Calculated properties

compound & symmetry & case & method & remark & result \\
\hline
Ga₅PSb₄ & R3m, No. 160 & cell parameters taken from In₅PSb₄ & SCAN & doubtful & density of states within about 0.2 eV of the Fermi level 0.090 states/eV per atom \\
titanium chromium cobalt antimonide (TiCrCo₂Sb₂) & R3m, No. 160 & +1% axial strain in the [112̄0] direction & PBEsol & - & magnetic moment 0.3 μB per atom \\